First-principles data

The band of the bend of OH bonded to Hf and Si (one mode per cell) at the reacting site before the step O-HfI3* + H → O-HfI2* + HI (earlier: HfI4 binds at O-H and loses I as HI) on α-cristobalite SiO2(101) slab bearing 4.9 single silanols (≡Si-OH) per square nanometer of surface (slab model with a cell area of 1.6 nm²) was studied in PBEsol (remark: not checked against measurements; rough, from few k-points), where its sum of the two in-plane components of the infrared intensity per cell equals 130 km/mol.